zirconium hafnium nitride (Zr2HfN3) [#164] by PBE (remark: doubtful: it includes the strain energy of another functional's geometry) → formation energy -1.73 eV/atom
ordered CdSe0.5Te0.5 [#115] by PBE (remark: doubtful: it includes the strain energy of another functional's geometry) → formation energy -0.52 eV/atom
GaBS2 [#187] by LDA → formation energy -0.44 eV/atom
AlIn [P4/mmm] by PET-OMat-S (machine-learned potential) (remark: doubtful: it relaxed to a cell whose proportions differ from the given one's by over 8%) → formation energy 0.18 eV/atom
niobium bismuth chloride (NbBiCl) [#160] by SevenNet-l3i5 (machine-learned potential) (remark: doubtful: it includes the strain energy of another functional's geometry) → formation energy -0.50 eV/atom
Na2AuP [Cmcm] by PBE → formation energy -0.49 eV/atom
Cu3SSe2 [#63] by PBE → formation energy -0.18 eV/atom
molybdenum zirconium sulfide (MoZrS4) [#65] by SCAN (remark: doubtful: it includes the strain energy of another functional's geometry) → formation energy -1.01 eV/atom
InBa2SbO6 [#123] by PBE (remark: doubtful: it includes the strain energy of another functional's geometry) → formation energy -2.12 eV/atom
copper gallium aluminum oxide (Cu2GaAlO4) [#10] by PBE → formation energy -1.65 eV/atom
Ca-Cr-Hg compound Ca5Cr2Hg [#72] by PBE → formation energy 0.14 eV/atom
sodium magnesium aluminum oxide (NaMgAlO3) [#15] by r2SCAN → formation energy -2.51 eV/atom